Calculations on LiAgCaCl4 (space group Imma) with r²SCAN yield a density of states effective mass for electrons of 0.47 m₀, an effective density of states in the conduction band at 300 K of 8.1e+18 cm^-3, an energy separation to the next conduction band of 1.12 eV, a mh of 3.2 m₀, a hole density-of-states effective mass of 3.7 m₀ and an effective DOS Nv (T = 300 K) of 1.8e+20 cm^-3.